Calculated properties

With hybrid DFT (HSE06), we obtain for the Ag-Cu compound AgCu [P6$_3$/mmc, no. 194] a DOS near E$_F$ (about ±0.2 eV) of 0.227 states/eV per atom and an avg. Fermi velocity v$_F$ of 9.538 10⁵ m/s. Calculations on A15 Mo$_3$Ir (-1% [111] uniaxial strain) with hybrid DFT (HSE06) yield a DOS near E$_F$ (about ±0.2 eV) of 0.816 states/eV per atom, an E(ε) − E(0) of 1.275 meV atom⁻¹ and a σ$_{uniaxial}$ (tensile > 0) of -2.658 GPa. With hybrid DFT (HSE06), we obtain for the Ba-Mg-Zn-Al compound BaMgZnAl [F$\bar{4}$3m, no. 216] (under 1.5 GPa) a DOS near E$_F$ (about ±0.2 eV) of 0.424 states/eV per atom and an avg. Fermi velocity v$_F$ of 7.661 10⁵ m/s. Calculations on the Hf-Ni-Al compound HfNi$_5$Al$_4$ [P4/mmm, no. 123] with DFT (PBEsol) yield a DOS near E$_F$ (about ±0.2 eV) of 0.598 states/eV per atom. With DFT (r2SCAN), we obtain for the tantalum titanium silicide TaTiSi$_4$ [Amm2, no. 38] (at the lattice parameters of ZrTiSi$_4$) a DOS near E$_F$ (about ±0.2 eV) of 0.465 states/eV per atom, a polarization-averaged intraband plasma energy of 4.027 eV and a product of resistivity and electron mean free path, averaged over directions of 14.09 10⁻¹⁶ Ω m². Calculations on the Mg-Pd compound Mg$_5$Pd [P$\bar{6}$2m, no. 189] with DFT (r2SCAN) yield a DOS near E$_F$ (about ±0.2 eV) of 0.360 states/eV per atom. Calculations on the cobalt molybdenum silicide Co$_2$MoSi$_3$ [P$\bar{4}$m2, no. 115] with MVS yield a DOS near E$_F$ (about ±0.2 eV) of 0.031 states/eV per atom. With DFT (LDA), we obtain for the tantalum nitride Ta$_4$N$_3$ [I4/mmm, no. 139] (+2.4% [001] uniaxial strain) a DOS near E$_F$ (about ±0.2 eV) of 0.307 states/eV per atom, an E(ε) − E(0) of 12.54 meV atom⁻¹ and a σ$_{uniaxial}$ (tensile > 0) of 14.19 GPa. With HISS, we obtain for the W-Mo compound WMo$_2$ [P4/mmm, no. 123] a DOS near E$_F$ (about ±0.2 eV) of 0.354 states/eV per atom. With DFT (LDA), we obtain for MoMnFeAl [P4mm] (+2.4% biaxial strain in the (100) plane) a DOS near E$_F$ (about ±0.2 eV) of 0.460 states/eV per atom, an avg. Fermi velocity v$_F$ of 2.651 10⁵ m/s, an E(ε) − E(0) of 17.88 meV atom⁻¹ and a half-trace of the in-plane stress tensor (compression negative) of 9.923 GPa. Calculations on AlB$_3$P$_2$As$_2$ [P3m1, no. 156] (ε$_{biax}$ = +2% in the (0001) plane, all other strains zero) with GFN1-xTB (tight binding) yield a DOS near E$_F$ (about ±0.2 eV) of 0.020 states/eV per atom, an E(ε) − E(0) of 9.993 meV atom⁻¹ and a half-trace of the in-plane stress tensor (compression negative) of 5.273 GPa. With MS0, we obtain for Ni$_4$GeSi [P4/mmm, no. 123] (remark: doubtful) a DOS near E$_F$ (about ±0.2 eV) of 0.371 states/eV per atom. Calculations on Hg$_4$SSe$_2$Te [C2/m, no. 12] (at the lattice parameters of Sn$_4$SSe$_2$Te) with hybrid DFT (HSE06) yield a DOS near E$_F$ (about ±0.2 eV) of 0.161 states/eV per atom. When FeGe (P6/mmm) is measured, the ordered moment is 1.67 μB (hexagonal, for Fe, 4.2 K). With WC, we obtain for B35 FeGe a DOS near E$_F$ (about ±0.2 eV) of 0.803 states/eV per atom, a spin polarisation near the Fermi level of -44.58 % and a largest on-site spin moment of 1.472 Bohr magnetons. Calculations on CoPdGe2Si2 [R-3m] with rev-vdW-DF2 yield a DOS near E$_F$ (about ±0.2 eV) of 0.307 states/eV per atom. With MS-B86bl, we obtain for the Y-Sc-Ag compound YSc$_3$Ag$_4$ [P4/mmm, no. 123] a DOS near E$_F$ (about ±0.2 eV) of 0.675 states/eV per atom. With rev-vdW-DF2, we obtain for LaPtGe$_2$Si [I4mm, no. 107] a DOS near E$_F$ (about ±0.2 eV) of 0.280 states/eV per atom, a Voigt–Reuss–Hill shear modulus of 43.01 GPa, a Hill Young's modulus E$_H$ of 112.9 GPa, an elastic constant C$_{11}$ of 149.8 GPa, an elastic constant C$_{12}$ of 79.00 GPa and an elastic constant C$_{13}$ of 73.95 GPa. Calculations on Au2Cu2In [C2/m] with r2SCAN+SOC yield a DOS near E$_F$ (about ±0.2 eV) of 0.285 states/eV per atom. With r2SCAN-L, we obtain for A15 Cr$_3$Pt a DOS near E$_F$ (about ±0.2 eV) of 1.554 states/eV per atom. Calculations on CaAg3Ga [I4mm] (on the lattice of BaAg3Ga) with r2SCAN-L yield a DOS near E$_F$ (about ±0.2 eV) of 0.469 states/eV per atom. With DFT (LDA), we obtain for the copper gallium selenide CuGaSe$_2$ [P3m1, no. 156] (at the lattice parameters of CuInSe$_2$) a DOS near E$_F$ (about ±0.2 eV) of 0.236 states/eV per atom. With WC, we obtain for the silver thallium selenide AgTlSe$_2$ [R$\bar{3}$m, no. 166] a DOS near E$_F$ (about ±0.2 eV) of 0.634 states/eV per atom and an avg. Fermi velocity v$_F$ of 5.595 10⁵ m/s. With DFT (PBEsol), we obtain for hexagonal HgMoN2 [P63mc, no. 186] a DOS near E$_F$ (about ±0.2 eV) of 0.212 states/eV per atom. With DFT (PBEsol), we obtain for the Mg-Y-Ag-Au compound Mg$_2$Y$_2$AgAu$_3$ [I4mm, no. 107] a DOS near E$_F$ (about ±0.2 eV) of 0.512 states/eV per atom.